With GFN1-xTB (tight binding), we obtain for GaAl2P3 (P3m1) a mean atomic volume of 21.8 A^3/atom. With DFT (LDA), we obtain for SnO2 (P6322) a calculated energy band gap of 1.82 eV. Measurements on SnO2 (P42/mnm) find a band gap of 3.5 eV (approximate). Calculations on MnFe2CoB2 (Cmm2) with DFT (r2SCAN) (remark: doubtful) yield a mean atomic volume of 9.2 A^3/atom. With DFT (PBEsol), we obtain for MnMoB8 (P2/m, monoclinic) a density of states N(E) averaged over approximately EF ± 0.2 eV of 0.159 states/eV per atom, an electron spin polarization in an energy window around EF of 20.95 % and a largest on-site spin moment of 0.621 Bohr magnetons. Calculations on Cd2MgTe3 (Immm, orthorhombic) with PBE+D3 (remark: doubtful) yield a density of states N(E) averaged over approximately EF ± 0.2 eV of 0.285 states/eV per atom. Calculations on cubic perovskite ZnRbF3 ((111) plane strained biaxially by +1%) with WC+SOC (remark: doubtful) yield a harmonic mean of the directional hole effective masses of 1.158 mₑ. With DFT (PBEsol), we obtain for BAlAsSb (R3m) a lowest zone-center optical phonon frequency (negative if imaginary) of 74.93 cm⁻¹. Calculations on ordered BaZr0.5Hf0.5O3 (P4/mmm, tetragonal) with DFT (r2SCAN) yield a conduction-band effective mass of 0.52 mₑ.